Calculations on gaseous TiCp⁻ (triplet, anion of: (cyclopentadienyl)titanium) with ωB97X-D3(BJ) (remark: a ground state's spin is unsure) yield a shortest central atom–ligand distance d(Ti–C) of 2.424 Å and a center-to-ligand d_max(Ti–C) of 2.493 Å. Calculations on gaseous TiCp(OH)3 (name: (cyclopentadienyl)trihydroxotitanium) with ωB97X-D3(BJ) yield a shortest central atom–ligand distance d(Ti–C) of 2.363 Å, a center-to-ligand d_max(Ti–C) of 2.372 Å, a shortest central atom–ligand distance d(Ti–O) of 1.813 Å, a center-to-ligand d_max(Ti–O) of 1.843 Å, a minimum cyclopentadienyl–titanium–oxygen angle of 111 ° and a maximum Cp_cent–Ti–O angle of 117 °. Calculations on gaseous TiCp(OH)2⁻ (triplet, anion of: (cyclopentadienyl)dihydroxotitanium) with ωB97X-D3(BJ) (remark: a ground state's spin is unsure) yield a shortest central atom–ligand distance d(Ti–C) of 2.376 Å, a center-to-ligand d_max(Ti–C) of 2.446 Å, a Ti(center)–O(ligand) distance of 1.969 Å, a minimum cyclopentadienyl–titanium–oxygen angle of 126 °, a maximum Cp_cent–Ti–O angle of 130 ° and an oxygen–titanium–oxygen angle of 104 °. Calculations on gaseous TiCp(NEtMe)3 with PBE0-D3(BJ) yield a shortest Ti-C bond length (center to ligand) of 2.394 Å, a maximum centre–ligand Ti–C bond distance of 2.438 Å, a shortest Ti-N bond length (center to ligand) of 1.914 Å, a maximum centre–ligand Ti–N bond distance of 1.934 Å, an IAO atomic charge at the Ti centre of 1.29 e and a QTAIM charge on the central Ti of 2.04 e. With ωB97X-D3(BJ), we obtain for gaseous TiCp2Me2⁺ (doublet, cation of: bis(cyclopentadienyl)dimethyltitanium) a shortest central atom–ligand distance d(Ti–C) of 2.121 Å, a center-to-ligand d_max(Ti–C) of 2.624 Å, a carbon–titanium–carbon angle of 79 °, a smallest C–Ti–Cp bond angle of 105 °, a θ_max(C–Ti–Cp) of 108 ° and a θ(Cp-Ti-Cp) of 136 °. With ωB97X-D3(BJ), we obtain for gaseous TiCpCl2⁺ (singlet, cation of: dichloro(cyclopentadienyl)titanium) a shortest central atom–ligand distance d(Ti–C) of 2.274 Å, a center-to-ligand d_max(Ti–C) of 2.307 Å, a Ti(center)–Cl(ligand) distance of 2.144 Å, a chlorine–titanium–chlorine angle of 116 ° and a ∠Cl–Ti–Cp of 122 °. With PBE0-D3(BJ), we obtain for gaseous Ti(MeCp)(OEt)3 a shortest Ti-C bond length (center to ligand) of 2.367 Å, a maximum centre–ligand Ti–C bond distance of 2.422 Å, a shortest Ti-O bond length (center to ligand) of 1.801 Å, a maximum centre–ligand Ti–O bond distance of 1.834 Å, an IAO atomic charge at the Ti centre of 1.43 e and a QTAIM charge on the central Ti of 2.18 e. Calculations on gaseous TiCp2 (name: bis(cyclopentadienyl)titanium) with ωB97X-D3(BJ) yield a shortest central atom–ligand distance d(Ti–C) of 2.330 Å, a center-to-ligand d_max(Ti–C) of 2.391 Å and a θ(Cp-Ti-Cp) of 180 °. Calculations on gaseous TiCp(NH2)2⁺ (singlet, cation of: diamido(cyclopentadienyl)titanium) with ωB97X-D3(BJ) yield a shortest central atom–ligand distance d(Ti–C) of 2.296 Å, a center-to-ligand d_max(Ti–C) of 2.322 Å, a Ti(center)–N(ligand) distance of 1.849 Å, a Cg–Ti–N angle (Cg = Cp ring centroid) of 120 ° and a nitrogen–titanium–nitrogen angle of 117 °. Calculations on gaseous TiCp⁺ (triplet, cation of: (cyclopentadienyl)titanium) with ωB97X-D3(BJ) yield a shortest central atom–ligand distance d(Ti–C) of 2.259 Å and a center-to-ligand d_max(Ti–C) of 2.321 Å. Calculations on gaseous TiCp(NH2)3⁻ (doublet, anion of: triamido(cyclopentadienyl)titanium) with ωB97X-D3(BJ) yield a shortest central atom–ligand distance d(Ti–C) of 2.402 Å, a center-to-ligand d_max(Ti–C) of 2.533 Å, a Ti(center)–N(ligand) distance of 2.000 Å, a minimum cyclopentadienyl–titanium–nitrogen angle of 108 °, a maximum Cp_cent–Ti–N angle of 121 ° and a θ_min(N–Ti–N) of 89 °. With ωB97X-D3(BJ), we obtain for gaseous TiCp2Cl2⁺ (doublet, cation of: dichlorobis(cyclopentadienyl)titanium) a shortest central atom–ligand distance d(Ti–C) of 2.370 Å, a center-to-ligand d_max(Ti–C) of 2.419 Å, a Ti(center)–Cl(ligand) distance of 2.229 Å, a chlorine–titanium–chlorine angle of 96 °, a smallest Cl–Ti–Cp bond angle of 108 ° and a θ_max(Cl–Ti–Cp) of 109 °.